Calculated properties

formula; symmetry; theory; energy of the lowest plasmon mode [eV]
B1 Eu1 Pd3; Pm3̄m, cubic; r2SCAN; 12.31
UB12; Fm-3m; r2SCAN; 20.77